Simulation summary

compound, symmetry, theory, calculated largest energy gap near the Fermi level [eV], calculated energy of the lowest unoccupied state relative to the highest occupied state [eV]
RbLaTl2I6, R3, hybrid DFT (HSE06), 3.956, 3.956